Compound & Space group & Case & Theory & Remark & Result \\
\hline
VNiIrPt & Pmmm & - & HSE06 & doubtful & min. optical phonon freq. at Γ (imag. as negative) 117.0 cm-1 \\
HInSe2 & R3m & - & PBEsol+D3(BJ) & doubtful & min. optical phonon freq. at Γ (imag. as negative) 111.4 cm-1 \\
trigonal IrCsTe$_{2}$ & P$\bar{3}$m1, no. 164 & - & SevenNet-l3i5 (machine-learned potential) & - & min. optical phonon freq. at Γ (imag. as negative) 42.48 cm-1 \\
orthorhombic Al$_{2}$GaN$_{3}$ & Immm, no. 71 & - & r2SCAN & - & min. optical phonon freq. at Γ (imag. as negative) 204.3 cm-1 \\
hexagonal ScFrO$_{2}$ & P6$_{3}$/mmc, no. 194 & - & PBEsol & - & min. optical phonon freq. at Γ (imag. as negative) 35.50 cm-1; relative permittivity ε$_{r}$ (electronic contribution, averaged over directions) 4.979; directionally averaged long-wavelength refractive index 2.231; refractive index difference n$_{e}$ − n$_{o}$ -0.134 \\
rhombohedral Al$_{4}$Ir & R$\bar{3}$m, no. 166 & - & HSE06 & - & min. optical phonon freq. at Γ (imag. as negative) 93.85 cm-1 \\
GaAlN2 & R3m & - & HSE12s & - & min. optical phonon freq. at Γ (imag. as negative) 121.7 cm-1 \\
TiMoSi & P4/nmm & - & r2SCAN & - & min. optical phonon freq. at Γ (imag. as negative) 141.5 cm-1 \\
orthorhombic HgCs$_{2}$ClBr$_{3}$ & Immm, no. 71 & (100) plane strained biaxially by -0.5% & PBEsol & - & min. optical phonon freq. at Γ (imag. as negative) 29.11 cm-1; relative permittivity ε$_{r}$ (electronic contribution, averaged over directions) 3.815; directionally averaged long-wavelength refractive index 1.953 \\
orthorhombic ReW$_{2}$ & Cmmm, no. 65 & - & r2SCAN & - & min. optical phonon freq. at Γ (imag. as negative) 90.46 cm-1 \\
MgZn3Se3Te & R3m & - & PBEsol & - & min. optical phonon freq. at Γ (imag. as negative) 32.43 cm-1 \\
trigonal LuCuSe$_{2}$ & P3m1, no. 156 & constrained to the CuGaSe$_{2}$ lattice & PET-MAD-S 1.6 (machine-learned potential) & - & min. optical phonon freq. at Γ (imag. as negative) 50.41 cm-1 \\
rhombohedral BiLi$_{2}$Rb & R$\bar{3}$m, no. 166 & - & PBEsol+D3(BJ) & - & min. optical phonon freq. at Γ (imag. as negative) 51.89 cm-1 \\
monoclinic Al$_{4}$MoTi$_{3}$ & C2, no. 5 & - & MACE-MPA-0 (machine-learned potential) & - & min. optical phonon freq. at Γ (imag. as negative) 70.73 cm-1 \\
brownmillerite-type In$_{2}$Sr$_{2}$O$_{5}$ & - & +2% strain along the [001] axis, no transverse cell relaxation & r2SCAN & - & min. optical phonon freq. at Γ (imag. as negative) 67.37 cm-1; relative permittivity ε$_{r}$ (electronic contribution, averaged over directions) 3.877; directionally averaged long-wavelength refractive index 1.969 \\
SrAg5 & F-43m & on the lattice of CaAg5 & HSE06 & - & min. optical phonon freq. at Γ (imag. as negative) 58.35 cm-1 \\